Simulation summary

Cs<sub>2</sub>CdPbO<sub>4</sub> [P1, No. 1]; PBEsol+D3(BJ) (remark: doubtful: it includes the strain energy of another functional's geometry); energy relative to the ordered P2/m structure 9.316 meV/atom
Ba<sub>2</sub>ScBiSn<sub>2</sub>O<sub>9</sub> [Cmmm, No. 65]; HSE06; computed minimum direct band gap 3.701 eV; 50th-percentile optical transition energy 8.315 eV
anti-rutile Ti<sub>2</sub>N; MVS; mean density of states in a window of roughly ±0.2 eV centred on E<sub>F</sub> 0.445 states/eV per atom
Ti<sub>2</sub>RhNi<sub>8</sub> [C2/m, No. 12]; r²SCAN; ⟨d⟩ from the Ti site to its 12 NNs 2.555 Å
Fe3CoN4 [P-43m], +1.5% biaxial strain in the (001) plane; OFR2; mean density of states in a window of roughly ±0.2 eV centred on E<sub>F</sub> 0.488 states/eV per atom; strain energy 3.656 meV/atom; mean in-plane stress σ<sub>∥</sub> (positive = tensile) 4.339 GPa
CaSc<sub>2</sub>O<sub>4</sub> [Pnma, No. 62]; ωB97X; computed minimum direct band gap 10.47 eV
Cs2InBiI6 [R3, #146]; LC-ωPBE; computed minimum direct band gap 6.723 eV
Al3In3Sb4As2 [P3m1]; PET-OMat-S (machine-learned potential); arithmetic mean of the Voigt and Reuss shear moduli 23.42 GPa; E<sub>Hill</sub> 59.91 GPa; elastic stiffness coefficient c<sub>11</sub> 78.77 GPa; elastic stiffness coefficient c<sub>12</sub> 29.78 GPa; elastic stiffness coefficient c<sub>13</sub> 24.83 GPa; elastic stiffness coefficient c<sub>33</sub> 90.28 GPa